Computed values

| crystal | symmetry | case | functional | result |
|---|---|---|---|---|
| ScTaCo₄ | F4̄3m | - | DFT-r2SCAN | ε_1 at 633 nm -2.7; imaginary part of the dielectric function at 633 nm 33 |
| HfNb(PO4)3 | R3c | - | DFT-r2SCAN | Pugh's ratio B/G 2.35; longitudinal wave velocity 6.45 km/s; transverse sound velocity 3.36 km/s; v_m 3.76 km/s; T_D 457 K; minimum lattice thermal conductivity 1.2 W/m-K |
| Y₂MgIr₄Sn₃ | P4̄m2 | 193Ir Mössbauer spectrum | DFT-r2SCAN | mean isomer shift δ with respect to metallic iridium -0.07 mm/s |
| MoTeSe | R3m | - | r2SCAN+rVV10 | electron effective mass in the ab plane 0.66 mₑ; electron effective mass along [001] 0.55 mₑ |
| Cu₂Mg₃(AsO₄)₃ | C2/c | - | r2SCAN+U | largest on-site spin moment (sphere-integrated) 0.71 Bohr magnetons |
| ScHfCo₂ | Fm3̄m | - | DFT-r2SCAN | E_f -0.38 eV atom⁻¹ |
| Tb₂Cr₂C₃ | C2/m | - | DFT-r2SCAN | Tb-5d N(E_F) per eV per Tb atom 0.35; Cr-3d N(E_F) per eV per Cr atom 0.98; C-2p N(E_F) per eV per C atom 0.085 |
| KAcTe₂ | R3̄m | - | r2SCAN+rVV10 | effective mass of holes in the a–b plane 0.83 mₑ; hole effective mass along c 2.0 mₑ |
| LiCeSnBr₆ | P3̄1c | - | r2SCAN+U shifted to the HSE06 gap | ordinary refractive index at 589 nm 2.00; RI at 589 nm (along c) 1.99 |
| Tb(SeO3)Cl | Pnma | - | DFT-r2SCAN | shear elastic modulus 21.4 GPa; Young's modulus E 55.1 GPa; negative ratio of transverse to axial strain 0.29; ρ 4.74 g/cc; hydrostatic bulk modulus 33.0 GPa; universal anisotropic index 6.0 |
| B₂H₆ | P2₁/c | - | r2SCAN+rVV10 | ⟨q_Bader⟩(B) 1.90 e; ⟨q_Bader⟩(H) -0.63 e |
| Zr3Al | Pm-3m | - | DFT-r2SCAN | unscreened plasma energy of the conduction electrons 3.71 eV; first (lowest) plasmon energy 16.14 eV; solar absorptance at zero transmittance 38 %; VLT (10 nm film) 18 %; interband ε_2 averaged over 800–2500 nm 50 |
| tetragonal CsAuBr₃ perovskite | - | - | r2SCAN+rVV10 shifted to the HSE06 gap | ordinary refractive index at 589 nm 1.14; RI at 589 nm (along c) 2.35 |
| Ac₃ScP₂N₆ | P3̄m1 | - | r2SCAN + spin-orbit coupling | hole-band spin splitting 0.00 meV; valence-band spin-splitting coefficient α 0.00 eV Å; spin splitting of the conduction band 0.00 meV; spin-splitting coefficient α for conduction electrons 0.00 eV Å |
| Ba₂YMnS₅ | Cmc2₁ | - | r2SCAN+rVV10 | cell volume per atom 25.8 Å3/atom |
| Co2PdPt4Cu | P4mm | - | DFT-r2SCAN | cell volume per atom 13.8 Å3/atom |
| CuAg4 | I4/mmm | - | DFT-r2SCAN | plasma energy 8.47 eV; RMS Fermi velocity 13.0 ×10⁵ m/s; ρ_0λ product 9.22 ×10⁻¹⁶ Ω m²; minimum plasma energy ħω_p 8.30 eV; max. plasma freq. 8.81 eV; resistivity–mean free path product along the best axis 9.07 ×10⁻¹⁶ Ω m² |
| HfZr2NbN4 | P2/m | - | DFT-r2SCAN | E_f -1.73 eV atom⁻¹ |
| La₆As₂PCl₃ | C2/m | - | r2SCAN+rVV10 | cell volume per atom 27.2 Å3/atom |
| Hf₂Fe₂Zn | Immm | - | DFT-r2SCAN | E_f -0.07 eV atom⁻¹ |
| Y₂Ni₃ZnGa₄ | P4̄m2 | - | DFT-r2SCAN | L* 78; CIE 1976 a* coordinate 3; b* 8; chroma (C*_ab) 9 |
| NiAu₂Zn | P4mm | - | DFT-r2SCAN | imaginary dielectric function ε_2 (interband only) at 0.5 eV 90; imaginary dielectric function ε_2 (interband only) at 0.75 eV 33; imaginary dielectric function ε_2 (interband only) at 1 eV 23; imaginary dielectric function ε_2 (interband only) at 1.25 eV 18; imaginary dielectric function ε_2 (interband only) at 1.5 eV 15; imaginary dielectric function ε_2 (interband only) at 2 eV 14 |
| Ba3Fe2PdO9 | P-3m1 | - | r2SCAN+U | elastic constant C11 265 GPa; elastic constant C12 91.2 GPa; elastic constant C13 72.0 GPa; elastic constant C33 264 GPa; elastic constant C44 75.9 GPa; elastic constant C14 17.4 GPa |
| Ba₂Pt₄Ge₃Bi | P4̄m2 | - | DFT-r2SCAN | density of states at the Fermi level 0.47 per eV per atom |
| Pd₇Ag | Fm3̄m | - | DFT-r2SCAN | magnetic moment per atom 0.25 μB per atom |
| BaGa₄O₇ | C2/c | - | DFT-r2SCAN | average electron effective mass 0.38 mₑ |
| TbB₄ | P4/mbm | - | DFT-r2SCAN | Tb-5d N(E_F) per eV per Tb atom 0.21; B-2p N(E_F) per eV per B atom 0.054 |
| La5Sn3S | P63/mcm | - | DFT-r2SCAN | cell volume per atom 31.6 Å3/atom |
| FeCoP | P6̄2m | - | DFT-r2SCAN | ⟨q_Bader⟩(Fe) 0.28 e; ⟨q_Bader⟩(Co) 0.35 e; ⟨q_Bader⟩(P) -0.63 e |
| Tl₅Te₃ | I4/mcm | - | r2SCAN+rVV10 | absorption cross section per particle volume (C_abs/V) for a small sphere immersed in water, 400 to 700 nm 8.2 μm²/μm³; absorption cross section per particle volume (C_abs/V) for a small sphere immersed in water, 700 to 1350 nm 3.5 μm²/μm³ |
| Al₂V₂O₇ | C2/c | - | r2SCAN+U | E_f -2.81 eV atom⁻¹ |
| C5H5Br2N | Pca21 | - | r2SCAN+rVV10 | principal component of the electric field gradient at the nitrogen site 2.69 ×10²¹ V/m²; N-site field-gradient asymmetry parameter 0.20; N quadrupolar coupling constant C_Q (absolute value) 1.33 MHz; highest NQR transition frequency for N 1.07 MHz |